Simulation summary

Formula, Symmetry, Functional, Energy relative to the ordered P-6m2 structure [meV per atom]
MoSSe, "P-3m1, no. 164", MACE-MPA-0+D3(BJ) (machine-learned potential), 7.638
NiCu, Pmma, DFT-PBEsol, 27.21